Computed values

| Crystal | Symmetry | System | Method | Result |
|---|---|---|---|---|
| sapphire (alumina) | - | Ca-Cu pair (Ca_Al–Cu_i), +1 charge state, S = 1/2, symmetry close to C1 | HSE06 hybrid DFT | net spin on all the Al atoms -0.01 electrons; net spin on all the Ca atoms 0.00 electrons; net spin on all the Cu atoms 0.70 electrons; net spin on all the O atoms 0.30 electrons |
| wurtzite AlN | P63mc | Li on Al's site next to Mg on Al's site, charge 0, spin 3/2, about Cs symmetry | r2SCAN on HSE06 geometries | net spin on all the Al atoms 0.00 electrons; net spin on all the Li atoms 0.10 electrons; net spin on all the Mg atoms 0.01 electrons; net spin on all the N atoms 2.89 electrons |